Computed values

SiCO4 in C2, No. 5, at p = 7.5 GPa by HSE06 hybrid DFT => calculated minimum direct energy gap 6.867 eV